Calculated properties

Crystal  Case  Functional  ΔE_pot at 55.05 fs [eV]  ΔE_pot at 66.6 fs [eV]  ΔE_pot at 83.52 fs [eV]  ΔE_pot at 104.52 fs [eV]
initially bare Al(111), then modified (added O: 10.9 per nm²)  recoil ejection of Al from the surface, kick along the outward normal to the Al atom, which has 9 Al-Al and 3 Al-O bonds to the surface and lies 0.68 Å below the highest atom, 0.83 nm² cell at 0 K, one trajectory after a recoil of 9.519 eV  r2SCAN molecular dynamics  6.05  6.53  6.94  6.83